Calculated properties

Formula  Symmetry  Theory  Imaginary part of the interband dielectric function at 3 eV  Imaginary part of the interband dielectric function at 5 eV
LuCo2Ge2  I4/mmm  DFT-r2SCAN  12  8.2